At the DFT-HSE06 level, triclinic KAuS₂O₈ (space group P1̄) shows a calculated smallest direct gap of 3.754 eV.

According to rev-vdW-DF2, monoclinic ZrTeSe₄ (space group C2/m) (biaxially strained by +3% in the (100) plane, cell otherwise fixed) has a calculated smallest direct gap of 0.465 eV.

According to GW (G₀W₀@HSE06), Li2HfF6 (space group P-31m) (at 3 GPa) has a calculated smallest direct gap of 12.72 eV.

According to DFT (LDA), β-acetonitrile (C2H3N) (space group Cmc21) has a calculated smallest direct gap of 6.842 eV.